intermediate in the aqueous cleavage of the Si-O bond of Si(CH3)3-OH (a cluster model of a low-k organosilicate) by OH⁻, 3 further explicit waters, etchant at 1 mol/L, associative path; at this point: adduct by B3LYP-D4/C-PCM => Si-O bond distance (bond to the leaving group) 1.951 angstrom
the second intermediate in the aqueous cleavage of the Si-O bond of SiF3-OTi(OH)3 (a cluster model of a silicate of Ti) by HF2⁻, 3 further explicit waters, etchant at 1 mol/L, associative path; at this point: adduct by B3LYP-D4/C-PCM => Si-O bond distance (bond to the leaving group) 1.777 angstrom
second intermediate in the aqueous cleavage of the Si-O bond of SiF3-OGa(OH)2(H2O) (a cluster model of a silicate of Ga) by HF, 3 further explicit waters, etchant at 1 mol/L, associative path; at this point: adduct by B3LYP-D4/C-PCM => Si-O bond distance (bond to the leaving group) 1.693 angstrom
third transition state in the aqueous cleavage of the Si-O bond of Si(CH3)2(OH)-OH (a cluster model of a low-k organosilicate) by water, 3 further explicit waters, in pure water, associative path; at this point: H transfer by B3LYP-D4/C-PCM => Si-O bond distance (bond to the leaving group) 1.830 angstrom, magnitude of the imaginary vibrational frequency 547 cm^-1